formula & space group & system & theory & result \\
\hline
MnFe$_{2}$MgN & P4/mmm & (001)-plane biaxial strain: -1% & HSE06 & magnetization M 1.64 Bohr magnetons per atom \\
NbNi4 & R-3m & - & r2SCAN+rVV10 & V/N 12.1 Å3/atom \\